DFT results

Compound & Space group & Method & Energy of formation [eV/atom] \\
\hline
MgHg5Se4Te2 & P31m & r2SCAN meta-GGA & -0.41 \\